DFT results

| formula | space group | system | theory | remark | result |
|---|---|---|---|---|---|
| Y4ScS4 | I4/m | - | r2SCAN meta-GGA | - | unit cell dimension a 8.515 Å; lattice constant c 5.487 Å; calculated density 4.414 g/cm3; mean nearest-neighbour distance 2.656 Å; shortest interatomic distance 2.624 Å |
| ScPt₇ | Fm-3m | neutral Sc vacancy (V_Sc), supercell size: 32 atoms, chemical potential limit: Pt-rich | TM | doubtful: it includes the strain energy of another functional's geometry | formation energy 0.50 eV |
| Sn4Ge4SeTe7 | P1 | neutral Sn-on-Te antisite (site 6 of 7), 32-atom cell | HSE06 hybrid DFT | - | theoretical largest gap near E_F 0.232 eV; theoretical highest occupied to lowest unoccupied eigenvalue gap 0.000 eV |
| RhTe₆Cl₃ | R-3c | S substituting for Cl (S_Cl), substituted fraction x = 1/12 | DD-RSH-CAM | - | theoretical largest gap near E_F 1.308 eV; largest single-site spin moment (m_max) 0.069 Bohr magnetons |
| SbSeCl | - | N substituting for Se in a sheet, 1 in 10 | mBEEF | doubtful | total spin moment per cell 0.500 Bohr magnetons; largest single-site spin moment (m_max) 0.042 Bohr magnetons |
| SrPt₃Si₂ | P6₃/mmc | neutral interstitial O atom (Oᵢ), supercell size: 36 atoms | r2SCAN meta-GGA | - | maximum atomic displacement in the host lattice 0.628 Å |
| BaMg2 | P63/mmc | neutral Mg vacancy (6-fold site), 36-atom cell, Ba-rich | r2SCAN meta-GGA | - | formation energy 0.91 eV |
| Pd4Cu3In2 | C2/m | - | HSE06 hybrid DFT | - | D(E) averaged from about 0.4 eV below to about 0.4 eV above E_F 0.274 states/eV per atom |
| Cu₂Al | I4₁/amd | (001)-oriented surface, film thickness 22.2 Å | r²SCAN+D3(BJ)-ATM | - | theoretical band gap E_g 0.00 eV |
| UO₂F₂ | R-3m | freestanding sheet, N = 4 layers | r2SCAN meta-GGA | - | hole conductivity effective mass (directional harmonic mean) 4.939 m₀ |
| ZrSnS₄ | C2/m | freestanding sheet, N = 2 layers | HSE06+D3(BJ) | - | theoretical smallest valence-to-conduction band gap at the same k-point 2.296 eV; hole conductivity effective mass (directional harmonic mean) 0.362 m₀ |
| RuCoSi2 | P21 | - | GGA-PBEsol | - | D(E) averaged from about 0.2 eV below to about 0.2 eV above E_F 0.597 states/eV per atom; electron spin polarization in an energy window around E_F -13.35 %; largest single-site spin moment (m_max) 0.555 Bohr magnetons |